First-principles data

1. a rearranged form of bare monoclinic HfO2(001), after replacing 8.5 O per nm² by 2 F each, 1.05 nm² cell: r2SCAN+rVV10 (remark: a rebuilt layer, which a real surface needn't reach) mean Bader charge before the modification (surface Hf bonded to 4 F of the added atoms) 2.65 e, mean Bader charge after the modification (surface Hf bonded to 4 F of the added atoms) 2.82 e, mean length of the intact back bonds to O before the modification (surface Hf bonded to 4 F of the added atoms) 2.158 Å, mean length of the intact back bonds to O after the modification (surface Hf bonded to 4 F of the added atoms) 2.175 Å
2. In$_2$O$_3$(111) (bixbyite phase, hydroxylated, 3.4 μ-OH/nm²) + 3.4 adsorbed HF/nm², lateral cell area of 1.78 nm²: r2SCAN+rVV10 (remark: a rebuilt layer, which a real surface needn't reach) mean Bader charge before the modification (surface O bonded to 1 H of the added atoms) -1.25 e, mean Bader charge after the modification (surface O bonded to 1 H of the added atoms) -1.26 e, mean length of the intact back bonds to In before the modification (surface O bonded to 1 H of the added atoms) 2.167 Å, mean length of the intact back bonds to In after the modification (surface O bonded to 1 H of the added atoms) 2.214 Å
3. AlN(10-10), with one NH2 on each top Al and one H on each top N, after adsorbing 4.3 HF per nm², lateral cell area of 0.93 nm²: r2SCAN+rVV10 mean Bader charge before the modification (surface N bonded to 1 H of the added atoms) -1.55 e, mean Bader charge after the modification (surface N bonded to 1 H of the added atoms) -1.30 e
4. initially bare ZrO$_2$($\bar{1}$11) (monoclinic phase), 6.8 O/nm² exchanged, 2 Cl in for every O out, lateral cell area of 1.33 nm²: r2SCAN+rVV10 (remark: a rebuilt layer, which a real surface needn't reach) mean Bader charge before the modification (lifted surface Zr bonded to 6 Cl of the added atoms) 2.65 e, mean Bader charge after the modification (lifted surface Zr bonded to 6 Cl of the added atoms) 2.41 e
5. initially bare TiN(100), after adsorbing 22.4 H per nm², 0.71 nm² cell: r2SCAN+rVV10 (remark: a rebuilt layer, which a real surface needn't reach) mean Bader charge before the modification (surface Ti bonded to 1 H of the added atoms) 1.80 e, mean Bader charge after the modification (surface Ti bonded to 1 H of the added atoms) 1.75 e, mean length of the intact back bonds to N before the modification (surface Ti bonded to 1 H of the added atoms) 2.103 Å, mean length of the intact back bonds to N after the modification (surface Ti bonded to 1 H of the added atoms) 2.110 Å
6. clean (100) surface of MgO following HF adsorption to a coverage of 2.8 molecules/nm², lateral cell area of 1.41 nm²: r2SCAN+rVV10 (remark: a rebuilt layer, which a real surface needn't reach) mean Bader charge before the modification (surface O bonded to 1 H of the added atoms) -1.74 e, mean Bader charge after the modification (surface O bonded to 1 H of the added atoms) -1.54 e, mean length of the intact back bonds to Mg before the modification (surface O bonded to 1 H of the added atoms) 2.104 Å, mean length of the intact back bonds to Mg after the modification (surface O bonded to 1 H of the added atoms) 2.152 Å
7. initially bare Ir(111), after adsorbing 15.7 N per nm², 0.76 nm² cell: r2SCAN+rVV10 (remark: a rebuilt layer, which a real surface needn't reach) mean Bader charge before the modification (surface Ir bonded to 3 N of the added atoms) -0.07 e, mean Bader charge after the modification (surface Ir bonded to 3 N of the added atoms) 0.72 e, mean length of the intact back bonds to Ir before the modification (surface Ir bonded to 3 N of the added atoms) 2.708 Å, mean length of the intact back bonds to Ir after the modification (surface Ir bonded to 3 N of the added atoms) 2.801 Å
8. F-substituted β-Ga$_2$O$_3$(010) (rearranged, initially clean, 2.9 O replaced per nm², 2 F per replaced O), lateral cell area of 1.37 nm²: r2SCAN+rVV10 (remark: a rebuilt layer, which a real surface needn't reach) mean Bader charge before the modification (surface Ga bonded to 2 F of the added atoms) 1.93 e, mean Bader charge after the modification (surface Ga bonded to 2 F of the added atoms) 2.08 e, mean length of the intact back bonds to O before the modification (surface Ga bonded to 2 F of the added atoms) 1.881 Å, mean length of the intact back bonds to O after the modification (surface Ga bonded to 2 F of the added atoms) 1.947 Å
9. HCl-covered hydroxylated anatase TiO$_2$(001) (terminal OH density 4.7 nm⁻², HCl coverage 3.1 nm⁻²), lateral cell area of 1.28 nm²: r2SCAN+rVV10 mean Bader charge before the modification (surface Ti bonded to 1 Cl of the added atoms) 2.31 e, mean Bader charge after the modification (surface Ti bonded to 1 Cl of the added atoms) 2.33 e, mean length of the intact back bonds to O before the modification (surface Ti bonded to 1 Cl of the added atoms) 1.917 Å, mean length of the intact back bonds to O after the modification (surface Ti bonded to 1 Cl of the added atoms) 1.958 Å
10. clean Al(110) surface after uptake of 13.3 O atoms/nm², lateral cell area of 0.90 nm²: r2SCAN+rVV10 (remark: a rebuilt layer, which a real surface needn't reach) mean Bader charge before the modification (surface Al bonded to 1 O of the added atoms) 0.02 e, mean length of the intact back bonds to Al before the modification (surface Al bonded to 1 O of the added atoms) 2.823 Å, mean length of the intact back bonds to Al after the modification (surface Al bonded to 1 O of the added atoms) 2.816 Å
11. initially bare Si0.5Ge0.5(100), with buckled dimers (p(2×2)), after adsorbing 1.6 HCl per nm², lateral cell area of 1.23 nm²: r2SCAN+rVV10 (remark: one random arrangement of the alloy) mean Bader charge before the modification (surface Si bonded to 1 Cl of the added atoms) 0.11 e, mean Bader charge after the modification (surface Si bonded to 1 Cl of the added atoms) 0.91 e, mean length of the intact back bonds to Ge, Si before the modification (surface Si bonded to 1 Cl of the added atoms) 2.385 Å, mean length of the intact back bonds to Ge, Si after the modification (surface Si bonded to 1 Cl of the added atoms) 2.420 Å
12. GaN (0001) face bearing H$_2$O on one in four first-layer Ga atoms and OH on all the others, once it has adsorbed 1.9 HF/nm², lateral cell area of 1.05 nm²: r2SCAN+rVV10 (remark: the polar slab has an unscreened field; the starting surface has a lower form) mean Bader charge before the modification (surface O bonded to 1 H of the added atoms) -1.26 e, mean Bader charge after the modification (surface O bonded to 1 H of the added atoms) -1.29 e
13. α-quartz SiO$_2$(0001) slab with 4.9 HF adsorbed per nm² of its initially bare, Si–O–Si-bridged face, lateral cell area of 1.44 nm²: r2SCAN+rVV10 (remark: a rebuilt layer, which a real surface needn't reach) mean Bader charge before the modification (surface O bonded to 1 H of the added atoms) -1.67 e, mean Bader charge after the modification (surface O bonded to 1 H of the added atoms) -1.46 e, mean length of the intact back bonds to Si before the modification (surface O bonded to 1 H of the added atoms) 1.612 Å, mean length of the intact back bonds to Si after the modification (surface O bonded to 1 H of the added atoms) 1.623 Å
14. fluorine-modified α-Al$_2$O$_3$(0001) (0.7 O/nm² of the bare surface replaced, each by 2 F), lateral cell area of 1.37 nm²: r2SCAN+rVV10 mean Bader charge before the modification (surface Al bonded to 1 F of the added atoms) 2.60 e, mean Bader charge after the modification (surface Al bonded to 1 F of the added atoms) 2.60 e, mean length of the intact back bonds to O before the modification (surface Al bonded to 1 F of the added atoms) 1.902 Å, mean length of the intact back bonds to O after the modification (surface Al bonded to 1 F of the added atoms) 1.866 Å
15. initially bare amorphous InGaZnO4, after adsorbing 12.0 HF per nm², 1.16 nm² cell: r2SCAN+rVV10 (remark: a rebuilt layer, which a real surface needn't reach; one patch of a glass that a learned potential made) mean Bader charge before the modification (surface In bonded to 3 F of the added atoms) 1.88 e, mean Bader charge after the modification (surface In bonded to 3 F of the added atoms) 2.10 e, mean length of the intact back bonds to O before the modification (surface In bonded to 3 F of the added atoms) 2.086 Å, mean length of the intact back bonds to O after the modification (surface In bonded to 3 F of the added atoms) 2.122 Å
16. wurtzite ZnO(0001) hydroxylated with 5.6 bridging OH per nm², after adsorption of 5.5 HF per nm², lateral cell area of 1.08 nm²: r2SCAN+rVV10 (remark: a rebuilt layer, which a real surface needn't reach; the polar slab has an unscreened field) mean Bader charge before the modification (surface O bonded to 1 H of the added atoms) -1.25 e, mean Bader charge after the modification (surface O bonded to 1 H of the added atoms) -1.25 e, mean length of the intact back bonds to Zn before the modification (surface O bonded to 1 H of the added atoms) 2.166 Å, mean length of the intact back bonds to Zn after the modification (surface O bonded to 1 H of the added atoms) 1.990 Å
17. NiAl(110) slab, initially bare, with Br surface coverage of 17.3 atoms per square nanometre, lateral cell area of 0.92 nm²: r2SCAN+rVV10 (remark: a rebuilt layer, which a real surface needn't reach) mean Bader charge before the modification (lifted surface Al bonded to 4 Br of the added atoms) 1.51 e, mean Bader charge after the modification (lifted surface Al bonded to 4 Br of the added atoms) 2.36 e
18. fluorinated rutile SnO2(110), with 4.7 terminal F and 4.7 bridging F per nm², after adsorbing 4.7 HF per nm², 1.29 nm² cell: r2SCAN+rVV10 (remark: a rebuilt layer, which a real surface needn't reach; sensitive to the slab's thickness) mean Bader charge before the modification (lifted surface Sn bonded to 4 F of the added atoms) 2.65 e, mean Bader charge after the modification (lifted surface Sn bonded to 4 F of the added atoms) 2.82 e
19. rearranged form of bare C54-TiSi2(001), after adsorbing 11.5 Cl per nm², lateral cell area of 1.57 nm²: r2SCAN+rVV10 (remark: a rebuilt layer, which a real surface needn't reach) mean Bader charge before the modification (surface Si bonded to 1 Cl of the added atoms) -0.55 e, mean Bader charge after the modification (surface Si bonded to 1 Cl of the added atoms) 0.25 e, mean length of the intact back bonds to Si, Ti before the modification (surface Si bonded to 1 Cl of the added atoms) 2.560 Å, mean length of the intact back bonds to Si, Ti after the modification (surface Si bonded to 1 Cl of the added atoms) 2.652 Å
20. initially bare Ge(100), with buckled dimers (p(2×2)), after adsorbing 4.7 F per nm², 1.28 nm² cell: r2SCAN+rVV10 mean Bader charge before the modification (surface Ge bonded to 1 F of the added atoms) 0.07 e, mean Bader charge after the modification (surface Ge bonded to 1 F of the added atoms) 0.70 e, mean length of the intact back bonds to Ge before the modification (surface Ge bonded to 1 F of the added atoms) 2.500 Å, mean length of the intact back bonds to Ge after the modification (surface Ge bonded to 1 F of the added atoms) 2.473 Å
21. F-substituted β-Si$_3$N$_4$(0001) (rearranged, initially clean, 1.3 N replaced per nm², 3 F per replaced N), lateral cell area of 1.50 nm²: r2SCAN+rVV10 (remark: a rebuilt layer, which a real surface needn't reach) mean Bader charge before the modification (surface Si bonded to 1 F of the added atoms) 3.08 e, mean Bader charge after the modification (surface Si bonded to 1 F of the added atoms) 3.25 e, mean length of the intact back bonds to N before the modification (surface Si bonded to 1 F of the added atoms) 1.769 Å, mean length of the intact back bonds to N after the modification (surface Si bonded to 1 F of the added atoms) 1.726 Å
22. clean W(110) surface after uptake of 10.6 H atoms/nm², lateral cell area of 0.85 nm²: r2SCAN+rVV10 mean Bader charge before the modification (surface W bonded to 2 H of the added atoms) -0.07 e, mean Bader charge after the modification (surface W bonded to 2 H of the added atoms) 0.25 e, mean length of the intact back bonds to W before the modification (surface W bonded to 2 H of the added atoms) 2.717 Å, mean length of the intact back bonds to W after the modification (surface W bonded to 2 H of the added atoms) 2.722 Å
23. Si(100) 2×1 with both atoms of every dimer bearing one H, and Cl in place of 6.8 H per nm², lateral cell area of 1.18 nm²: r2SCAN+rVV10 mean Bader charge before the modification (surface Si bonded to 1 Cl of the added atoms) 0.68 e, mean Bader charge after the modification (surface Si bonded to 1 Cl of the added atoms) 0.74 e, mean length of the intact back bonds to Si before the modification (surface Si bonded to 1 Cl of the added atoms) 2.373 Å, mean length of the intact back bonds to Si after the modification (surface Si bonded to 1 Cl of the added atoms) 2.377 Å
24. monolayer MoS$_2$ with 2.9 F per nm² adsorbed, lateral cell area of 1.40 nm²: r2SCAN+rVV10 (remark: a rebuilt layer, which a real surface needn't reach; its electronic state is in doubt) mean Bader charge before the modification (lifted surface Mo bonded to 3 F of the added atoms) 1.33 e, mean Bader charge after the modification (lifted surface Mo bonded to 3 F of the added atoms) 2.35 e, mean length of the intact back bonds to S before the modification (lifted surface Mo bonded to 3 F of the added atoms) 2.403 Å, mean length of the intact back bonds to S after the modification (lifted surface Mo bonded to 3 F of the added atoms) 2.236 Å
25. 4H-SiC(0001), with one H on each top Si atom, after adsorbing 2.0 HCl per nm², lateral cell area of 0.98 nm²: r2SCAN+rVV10 (remark: a rebuilt layer, which a real surface needn't reach; on the hexagonally stacked one of this polytype's two terraces) mean Bader charge before the modification (surface C bonded to 1 H of the added atoms) -2.89 e, mean Bader charge after the modification (surface C bonded to 1 H of the added atoms) -2.18 e, mean length of the intact back bonds to Si before the modification (surface C bonded to 1 H of the added atoms) 1.883 Å, mean length of the intact back bonds to Si after the modification (surface C bonded to 1 H of the added atoms) 1.869 Å